Crystal, System, Theory, Remark, Result
gas-phase reaction e + RuCl(CO)3 → CO⁺ + RuCl(CO)2 + 2e, -, r2SCAN-D4//ωB97X-D3(BJ), not checked against measurements, thermochemical threshold energy at 0 K 15.11 eV
P substituting for Al at the metastable form of the coincidence interface of RuAl(110) with O-terminated α-quartz SiO2(0001), "one solute atom per 1.26 nm², with SiO2 strained 1.1% and -1% to fit a 10:6 surface-cell match at 0° rotation", r2SCAN, "this method missed its lab check; an idealized interface, with no sites tried inside the SiO2; the partner has distorted; the clean interface may be only metastable; may not be fully relaxed; the host has moments that may be an artifact; the interface was relaxed in a higher electronic state; the conductor would break within itself first; the fracture surfaces are metastable; the bare oxygen-rich face may have a lower form", Rice-Wang change in the work of separation per solute atom (negative if embrittling) (solute on the RuAl fracture surface) -0.35 eV; change in the work of separation per area (solute on the RuAl fracture surface) -0.04 J/m²
a free-standing (100) film of 6 cation layers cut from monoclinic (P21/c) Hf0.5Zr0.5O2, "Hf and Zr in alternate planes, with 1 × (O replaced by NH) on each face per 27 Å² cell", one-shot HSE06 on r2SCAN+rVV10 orbitals and geometries, not checked against measurements; sensitive to the arrangement of H, "change in ionisation energy from the bare film (from the bulk band edge, mean of both faces) -1.48 eV"
α-quartz SiO2(0001) surface with a geminal silanol density of 9.7 nm⁻², "ordered monolayer of the aminosilane C10H17NSi (O-H* + R-SiMe2(NMe2) → O-SiMe2R* + HNMe2, R = phenyl), 2.44 molecules/nm², 2 per cell", r2SCAN+rVV10 on rev-vdW-DF2 geometries, not checked against measurements, "reaction energy per molecule (from the uncoated surface and the gas, negative if favourable) -0.85 eV"
amorphous MgSiO3, "reaction Mg-O + H2O → Mg-OH + H-O of one molecule with one Mg-O bond, at one 2.35 Å bond picked as typical, with the attacked Mg bonded to 6 O, and the leaving O to 1 Si and 3 Mg at angles of 79°, 113° and 126° to the bond", PBE0-D3(BJ) on r2SCAN+rVV10 geometries, the same calculation in r2SCAN+rVV10 missed its lab check on reaction energies; a learned potential made the glass; other bonds change too; the search is unsure in glasses with a metal; the molecule falls apart with no barrier, "reaction energy (from the free gas and the empty glass, negative if favourable) 0.27 eV"
the reaction Zn(C2H5)(hfac)* → Zn(C2H5)* + hfac* on Ru(0001), hfac: hexafluoroacetylacetonate, rev-vdW-DF2, this method missed its lab check; the saddle has no imaginary mode on a rigid slab, activation barrier from the adsorbed reactant 0.10 eV; energy of the transition state relative to the gas-phase reactant -2.85 eV
aqueous [Au(C2H4NO2)(H2O)], "linear, singlet, ligand bound by 1 amine N; ligand, in any protonation state: glycinate", B3LYP-D4/C-PCM with 12 explicit outer waters, -, mean bond length from Au to the ligand's amine N 2.046 Å; mean bond length from Au to water 2.071 Å; number of hydrogen bonds donated to the outer waters 4; number of hydrogen bonds accepted from the outer waters 5
gaseous SiH3(NH2)⁺, "doublet, cation of: aminosilane", ωB97X-D3(BJ), -, highest Hirshfeld spin population on one lone H on the central Si 0.06; Hirshfeld spin population on the amido ligand 0.86
H2S on Si(110) whose top Si atoms each carry one H, molecularly adsorbed at 0.80 per nm², r2SCAN+rVV10, -, net Bader charge on the adsorbate 0.00 e; vacuum level shift on adsorption -0.01 eV
amorphous indium gallium oxide with an atomic In:Ga ratio of 3:1, "O atom (neighbours Ga at 1.84 Å (which has 3 O), Ga at 1.95 Å (4 O), In at 2.20 Å (6 O); 2.4 Å from the defect) at an O vacancy holding one H (charge +1; as H on metal; the missing O was bonded to 1 In and 2 Ga; nearest metals Ga at 1.8 Å, Ga at 2.2 Å, In at 2.3 Å, In at 3.2 Å and Ga at 3.2 Å)", LAK on r2SCAN geometries, such values missed their lab check; a learned potential made the glass, quadrupole coupling C_Q of ¹⁷O 3.80 MHz; field-gradient asymmetry η 0.61
*MoO2I2 → *MoO2I + *I on Mo(110) predosed with carbon to 8.9 atoms nm⁻², in-plane cell area 1.12 nm², r2SCAN+rVV10//rev-vdW-DF2, "this method puts whole depositions too far uphill; the surface itself rearranges; the layer rearranges into a higher form than its reference, and a lower one may exist; it may split as it lands; the layer has a lower arrangement that the search missed; may include a further rebuilding of the surface; the products may have a lower form, or attract", reaction energy (each species adsorbed separately) 0.31 eV
the reaction SiCl2F* → SiCl2* + F* on Co/Si-terminated CoSi(100), -, rev-vdW-DF2, not checked against measurements, reaction energy (each species adsorbed separately) 0.46 eV
3L-WSe2 in the AbA/BcB/CaC configuration, "notation starts at the bottom, capitals mark anions, charge added by symmetric dual gating, carriers thermalized at 300 K, structure kept fixed", rev-vdW-DF2 with spin-orbit coupling, not checked against measurements; rough if the carriers fill a light pocket, Fermi level minus the valence band maximum with 3×10¹³ holes per cm² -59 meV; Fermi level minus the valence band maximum with 1×10¹³ holes per cm² -15 meV; Fermi level minus the valence band maximum with 0.3×10¹³ holes per cm² 19 meV; Fermi level minus the conduction band minimum with 0.3×10¹³ electrons per cm² -43 meV; Fermi level minus the conduction band minimum with 1×10¹³ electrons per cm² -6 meV; Fermi level minus the conduction band minimum with 3×10¹³ electrons per cm² 38 meV
isolated neutral H–C atom pair, "screened-to-unscreened ratio of the internuclear potential, for the lowest state found", scalar-relativistic r2SCAN, not checked against measurements, screening function (0.6 Å apart) 0.0647; screening function (0.7 Å apart) 0.0226; screening function (0.8 Å apart) -0.00623; screening function (0.9 Å apart) -0.0253
gaseous S(OMe)2, -, PBE0-D3(BJ), -, S-O distance (centre to ligand) 1.628 Å; intrinsic atomic orbital charge on the central S 0.62 e; Bader charge on the central S 1.14 e
amorphous InGaZnO4 (cooled at 270 K/ps), "O atom (bonded to 1 In, 2 Ga and 1 Zn; 3.73 Å from the defect) at interstitial H (charge -1; as H on metal; nearest metals In at 1.8 Å, In at 2.8 Å, Zn at 3.1 Å, Ga at 3.1 Å and Zn at 3.3 Å)", r2SCAN, "not checked against measurements; a learned potential made the glass; usually not the lowest form at this charge; without the cell's charged background, about 0.2 eV higher per unit of positive charge; with the core hole its sign may differ", initial-state O 1s binding-energy shift (relative to its element's mean in the defect-free film) 0.02 eV; initial-state O 1s binding-energy shift (relative to the same atom without the defect) 0.10 eV